Formula, Case, Functional, Remark, Nuclear quadrupole coupling constant C_Q of ¹⁷O [MHz]
amorphous InGaZnO4 of low density (5.24 g/cm³), "O atom (bonded to 2 In, 1 Ga and 1 Zn; 3.63 Å from the defect) at an O vacancy holding one H (charge -1; as H on metal; the missing O was bonded to 1 In, 1 Ga and 1 Zn; nearest metals In at 1.5 Å, Ga at 1.7 Å, Zn at 1.9 Å, Zn at 3.4 Å and Zn at 3.4 Å)", LAK on r2SCAN geometries, "such values missed their lab check; a learned potential made the glass; metals trap two of the electrons, and in HSE06 such forms are almost never as stable as charge +1", 2.56